DFT results

Q: What does DFT-HSE06 give for wurtzite Al0.75Sc0.25N with Hf on 18.8% of the cation sites and compensating vacancies on 6.25% of the cation sites (stress-free, one quasi-random Al24Sc12Hf9N48 cell, single domain) (remark: not checked against measurements)?
A: The piezoelectric coefficient e33 is 4.31 C/m2, the piezoelectric coefficient e31 is -0.71 C/m2, the piezoelectric coefficient e15 is -0.01 C/m2 and the e31,f is -4.43 C/m2.

Q: What does DFT (LDA) give for La,Gd-codoped polar orthorhombic (Pca2_1) ZrO₂ with La on 3.12% and Gd on 3.12% of the cation sites and compensating vacancies on 1.56% of the O sites (zero external stress, one Zr₃₀LaGdO₆₃ SQS supercell, one domain, index 1 for the long axis and 3 for the polar axis, pointing along P relative to fluorite) (remark: not checked against measurements)?
A: The piezoelectric coefficient e33 is -1.89 C/m2, the piezoelectric coefficient e31 is -1.03 C/m2, the piezoelectric coefficient e32 is -1.85 C/m2, the piezoelectric coefficient e15 is -0.13 C/m2 and the piezoelectric coefficient e24 is 0.74 C/m2.

Task: estimate the DFT-r2SCAN result for polar orthorhombic (Pca21) Hf0.5Zr0.5O2 with Mg on 6.25% of the cation sites and compensating vacancies on 3.12% of the O sites ((111) film at 0% biaxial strain, one quasi-random Hf15Zr15Mg2O62 cell, single domain, axis 1 the long one and 3 along the polarization as counted from fluorite) (remark: not checked against measurements).
Answer: piezoelectric coefficient e33 -0.82 C/m2, piezoelectric coefficient e31 -1.02 C/m2, piezoelectric coefficient e32 -1.17 C/m2, piezoelectric coefficient e15 -0.07 C/m2 and piezoelectric coefficient e24 0.67 C/m2

Task: estimate the DFT-r2SCAN result for B-substituted wurtzite GaN (16.7% cation-site substitution) ((0001) film, 0% biaxial strain, one Ga₄₀B₈N₄₈ SQS, single-domain) (remark: not checked against measurements; functionals disagree widely).
Answer: piezoelectric coefficient e33 0.03 C/m2

Q: What does DFT-PBEsol give for wurtzite AlN with B on 16.7% of the cation sites, with the dopants filling adjacent basal planes in turn (stress-free, Al40B8N48 cell, single domain) (remark: not checked against measurements)?
A: The piezoelectric coefficient e33 is 1.69 C/m2, the piezoelectric coefficient e31 is -0.43 C/m2, the piezoelectric coefficient e15 is -0.37 C/m2 and the e31,f is -0.94 C/m2.

Task: estimate the DFT-PBEsol result for Si-doped polar orthorhombic (Pca2_1) HfO₂ with Si on 6.25% of cation sites, the dopants filling adjacent cation planes normal to the polar phase's c axis in turn (fully relaxed (zero stress), Hf₃₀Si₂O₆₄ supercell, single ferroelectric domain, Voigt axes 1 ∥ long lattice vector and 3 ∥ P counted from fluorite) (remark: not checked against measurements).
Answer: piezoelectric coefficient e33 -1.29 C/m2, piezoelectric coefficient e31 -1.98 C/m2, piezoelectric coefficient e32 -1.28 C/m2, piezoelectric coefficient e15 -0.34 C/m2 and piezoelectric coefficient e24 0.59 C/m2

Task: estimate the r2SCAN+rVV10 result for wurtzite AlN with Mg on 8.33% of the cation sites and Zr on 8.33% of the cation sites ((0001) film at -1% biaxial strain, one quasi-random Al40Mg4Zr4N48 cell, single domain) (remark: not checked against measurements).
Answer: piezoelectric coefficient e33 1.69 C/m2, piezoelectric coefficient e31 -0.72 C/m2, piezoelectric coefficient e15 -0.41 C/m2 and e31,f -1.32 C/m2

Q: What does DFT-PBEsol give for Y-substituted wurtzite GaN (16.7% cation-site substitution) ((0001) film, -2% biaxial strain, one Ga₄₀Y₈N₄₈ SQS, single-domain) (remark: not checked against measurements)?
A: The piezoelectric coefficient e33 is 0.87 C/m2, the piezoelectric coefficient e31 is -0.67 C/m2, the piezoelectric coefficient e15 is -0.48 C/m2 and the e31,f is -1.01 C/m2.

Task: estimate the DFT-PBEsol result for Sc-substituted wurtzite GaN (41.7% cation-site substitution) ((0001) film, +1% biaxial strain, one Ga₂₈Sc₂₀N₄₈ SQS, single-domain) (remark: not checked against measurements).
Answer: piezoelectric coefficient e33 2.41 C/m2, piezoelectric coefficient e31 -0.53 C/m2, piezoelectric coefficient e15 -0.18 C/m2 and e31,f -2.31 C/m2

Task: estimate the DFT-r2SCAN result for wurtzite-type AlN with zinc substituted on 16.7% and hafnium on 16.7% of the cation sites ((0001) film, +3% biaxial strain, one Al₃₂Zn₈Hf₈N₄₈ SQS, single-domain) (remark: not checked against measurements).
Answer: piezoelectric coefficient e33 2.95 C/m2, piezoelectric coefficient e31 -0.44 C/m2, piezoelectric coefficient e15 -0.09 C/m2 and e31,f -2.14 C/m2

Q: What does DFT-HSE06 give for Mg-doped wurtzite AlN with 18.8% cation substitution and compensating N vacancies on 6.25% of N sites (σ = 0, monodomain, single SQS configuration, Al₃₉Mg₉N₄₅) (remark: not checked against measurements)?
A: The piezoelectric coefficient e33 is 1.86 C/m2, the piezoelectric coefficient e31 is -0.55 C/m2, the piezoelectric coefficient e15 is -0.32 C/m2 and the e31,f is -1.33 C/m2.

Q: What does DFT-r2SCAN give for vacancy-compensated Sc-doped Pca2₁ Hf₀.₅Zr₀.₅O₂, Sc on 6.25% of cation sites and vacancies on 1.56% of O sites (film orientation (001), biaxial strain -1%, alloy model: one Hf₁₅Zr₁₅Sc₂O₆₃ SQS, domain state: single, tensor axes: 1 = long axis, 3 = P direction from the fluorite reference) (remark: not checked against measurements)?
A: The piezoelectric coefficient e33 is -0.85 C/m2, the piezoelectric coefficient e31 is -1.09 C/m2, the piezoelectric coefficient e32 is -1.47 C/m2, the piezoelectric coefficient e15 is -0.13 C/m2 and the piezoelectric coefficient e24 is 0.73 C/m2.

Q: What does DFT-PBEsol give for polar orthorhombic (Pca21) HfO2 with Ti on 12.5% of the cation sites ((111) film at +2% biaxial strain, one quasi-random Hf28Ti4O64 cell, single domain, axis 1 the long one and 3 along the polarization as counted from fluorite) (remark: not checked against measurements)?
A: The piezoelectric coefficient e33 is -3.66 C/m2, the piezoelectric coefficient e31 is -6.89 C/m2, the piezoelectric coefficient e32 is -4.14 C/m2, the piezoelectric coefficient e15 is -1.19 C/m2 and the piezoelectric coefficient e24 is 0.58 C/m2.

Q: What does DFT-PBEsol give for Be-doped wurtzite Al₀.₇₅Sc₀.₂₅N with 6.25% cation substitution and compensating N vacancies on 2.08% of N sites (σ = 0, monodomain, single SQS configuration, Al₃₃Sc₁₂Be₃N₄₇) (remark: not checked against measurements)?
A: The piezoelectric coefficient e33 is 2.19 C/m2, the piezoelectric coefficient e31 is -0.64 C/m2, the piezoelectric coefficient e15 is -0.27 C/m2 and the e31,f is -1.83 C/m2.

Q: What does r2SCAN+rVV10 give for Ge-doped wurtzite Al₀.₆₇Sc₀.₃₃N with Ge on 12.5% of cation sites and charge-compensating vacancies on 4.17% of cation sites (σ = 0, monodomain, single SQS configuration, Al₂₄Sc₁₆Ge₆N₄₈) (remark: not checked against measurements)?
A: The piezoelectric coefficient e33 is 2.28 C/m2, the piezoelectric coefficient e31 is -0.45 C/m2, the piezoelectric coefficient e15 is -0.26 C/m2 and the e31,f is -1.66 C/m2.

Task: estimate the DFT (LDA) result for wurtzite-type GaN with calcium substituted on 25% and zirconium on 25% of the cation sites (σ = 0, monodomain, single SQS configuration, Ga₂₄Ca₁₂Zr₁₂N₄₈) (remark: not checked against measurements).
Answer: piezoelectric coefficient e33 2.63 C/m2, piezoelectric coefficient e31 -0.53 C/m2, piezoelectric coefficient e15 -0.28 C/m2 and e31,f -2.77 C/m2

Task: estimate the DFT-r2SCAN result for wurtzite AlN with Sc on 4.17% of the cation sites (stress-free, one quasi-random Al46Sc2N48 cell, single domain).
Answer: piezoelectric coefficient e33 1.55 C/m2, piezoelectric coefficient e31 -0.60 C/m2, piezoelectric coefficient e15 -0.30 C/m2 and e31,f -1.08 C/m2

Q: What does DFT-r2SCAN give for Be,O-codoped wurtzite Al₀.₆₇Sc₀.₃₃N with 4.17% of the cation sites occupied by Be and 4.17% of the anion sites by O (σ = 0, monodomain, single SQS configuration, Al₃₀Sc₁₆Be₂N₄₆O₂) (remark: not checked against measurements)?
A: The piezoelectric coefficient e33 is 2.50 C/m2, the piezoelectric coefficient e31 is -0.64 C/m2, the piezoelectric coefficient e15 is -0.21 C/m2 and the e31,f is -2.14 C/m2.

Task: estimate the r2SCAN+rVV10 result for wurtzite-type AlN with zinc substituted on 16.7% and titanium on 16.7% of the cation sites ((0001) film, +3% biaxial strain, one Al₃₂Zn₈Ti₈N₄₈ SQS, single-domain) (remark: not checked against measurements).
Answer: piezoelectric coefficient e33 2.60 C/m2, piezoelectric coefficient e31 -0.33 C/m2, piezoelectric coefficient e15 -0.07 C/m2 and e31,f -1.78 C/m2

Q: What does DFT-PBEsol give for Y-substituted wurtzite GaN (4.17% cation-site substitution) (σ = 0, monodomain, single SQS configuration, Ga₄₆Y₂N₄₈) (remark: not checked against measurements)?
A: The piezoelectric coefficient e33 is 0.88 C/m2, the piezoelectric coefficient e31 is -0.46 C/m2, the piezoelectric coefficient e15 is -0.31 C/m2 and the e31,f is -0.71 C/m2.

Q: What does DFT (LDA) give for wurtzite AlN with B on 8.33% of the cation sites, with the dopants filling adjacent basal planes in turn (stress-free, Al44B4N48 cell, single domain) (remark: not checked against measurements)?
A: The piezoelectric coefficient e33 is 1.66 C/m2, the piezoelectric coefficient e31 is -0.60 C/m2, the piezoelectric coefficient e15 is -0.32 C/m2 and the e31,f is -1.11 C/m2.

Q: What does DFT-HSE06 give for Gd-substituted wurtzite AlN (8.33% cation-site substitution) (σ = 0, monodomain, single SQS configuration, Al₄₄Gd₄N₄₈) (remark: not checked against measurements)?
A: The piezoelectric coefficient e33 is 1.64 C/m2, the piezoelectric coefficient e31 is -0.64 C/m2, the piezoelectric coefficient e15 is -0.34 C/m2 and the e31,f is -1.21 C/m2.

Task: estimate the DFT (LDA) result for wurtzite-type AlN with zinc substituted on 12.5% and zirconium on 12.5% of the cation sites (σ = 0, monodomain, single SQS configuration, Al₃₆Zn₆Zr₆N₄₈) (remark: not checked against measurements).
Answer: piezoelectric coefficient e33 2.41 C/m2, piezoelectric coefficient e31 -0.83 C/m2, piezoelectric coefficient e15 -0.34 C/m2 and e31,f -1.99 C/m2

Task: estimate the DFT-PBEsol result for polar orthorhombic (Pca21) HfO2 with La on 12.5% of the cation sites, Ti on 6.25% of the cation sites and compensating vacancies on 3.12% of the O sites (stress-free, one quasi-random Hf26La4Ti2O62 cell, single domain, axis 1 the long one and 3 along the polarization as counted from fluorite) (remark: not checked against measurements; the polar phase is strongly distorted; functionals disagree widely).
Answer: piezoelectric coefficient e33 -1.08 C/m2